First-principles data

crystal	space group	case	functional	remark	net spin moment [Bohr magnetons per atom]
cubic cobalt oxide (Co$_{5}$O$_{8}$)	F-43m, No. 216	-	optB88-vdW	-	0.38
Co4NiPt4Cu	Cm	at 3 GPa	HSE12s	-	1.09
tetragonal ytterbium manganese antimonide (YbMnSb$_{2}$)	P4/nmm, No. 129	spins parallel	PBEsol	4f moments left out	0.86
NbWRu2Co2	Imm2	-	PBEsol	-	0.09
cubic manganese arsenide (Mn$_{3}$As)	Pm-3n, No. 223	-	PBEsol+SOC	-	0.84
monoclinic NiRh$_{7}$Pd$_{2}$ intermetallic	C2, No. 5	+1.6% biaxial strain in the (001) plane, other dimensions held	PBEsol	-	0.10
orthorhombic Br$_{2}$CrF	Immm, No. 71	-	HSE06	-	0.75
VO2	Fmm2	on the lattice of TaO2	r2SCAN	-	0.33
tetragonal magnesium copper nickel oxide (Mg$_{5}$CuNi$_{2}$O$_{8}$)	P4/mmm, No. 123	-	AM05	-	0.10
monoclinic C$_{8}$H$_{20}$AsLiO$_{4}$	C2/c, No. 15	at 12 GPa	PBEsol+D3(BJ)	-	0.06
trigonal lead manganese tungsten oxide (PbMnWO$_{6}$)	P312, No. 149	spins parallel	LDA+U	-	0.33
orthorhombic Fe$_{5}$PdNi$_{6}$ intermetallic	Immm, No. 71	-	LDA (VWN)	-	1.42
RuFe3Zn4	P4/mmm	on the lattice of RuFe3Al4	HSE06	doubtful: the cell isn't fully relaxed	1.21
hexagonal silver iron oxide (AgFeO$_{2}$)	P6$_{3}$/mmc, No. 194	spins up-up-down-down	r2SCAN	-	0.00
rhombohedral iron silicide (Fe$_{6}$Si)	R-3m, No. 166	at 7.5 GPa	LDA	-	1.61
rhombohedral scandium chromium aluminum oxide (ScCr$_{2}$AlO$_{6}$)	R3, No. 146	-	HSEsol	-	0.60
cubic copper chromium selenide (CuCr$_{5}$Se$_{8}$)	F-43m, No. 216	+1.2% biaxial strain in the (001) plane	WC	-	1.07
tetragonal niobium vanadium fluoride (NbVF$_{6}$)	I4/mmm, No. 139	+2% biaxial strain in the (110) plane, other dimensions held	HSE06	-	0.00
trigonal lead manganese oxide (Pb$_{2}$MnO$_{3}$)	P-3m1, No. 164	-	PBEsol+U	-	0.68
Ba4TiRu3O12	R-3m	-	LDA	-	0.07
rhombohedral Cl$_{6}$InKTiTl	R3, No. 146	-1% biaxial strain in the (11-20) plane	r2SCAN	-	0.10
tetragonal Pu	I4/mmm, No. 139	-	MS1	-	0.00
tetragonal FePt$_{3}$Zn$_{2}$ intermetallic	P4/mmm, No. 123	-	HSE12s	-	0.71
tetragonal GdHS	P4/nmm, No. 129	at 2 GPa	HSE06	-	2.33
triclinic MnAu$_{2}$Ag$_{6}$ intermetallic	P-1, No. 2	-	WC	-	0.47
tetragonal iron gallium carbide (Fe$_{8}$GaC$_{4}$)	I4/m, No. 87	-	r2SCAN	-	1.03
rhombohedral Ge$_{3}$MnTe$_{4}$	R-3m, No. 166	-	PBEsol	-	0.62
Co5Pt2PdNi2	P4/mmm	-	MS-B86bl	-	1.18
rhombohedral Ge$_{3}$MnS$_{2}$Te$_{2}$	R-3m, No. 166	-	PBEsol	-	0.62
monoclinic strontium iron niobium oxide (Sr$_{2}$FeNbO$_{6}$)	C2/m, No. 12	-	r²SCAN+rVV10	not the ground state	0.50
Ti2CrN3	I4/mmm	-2.25% biaxial strain in the (001) plane	HSE06	-	0.28
rhombohedral cesium titanium sulfide (CsTiS$_{2}$)	R3m, No. 160	-	r²SCAN+rVV10	-	0.25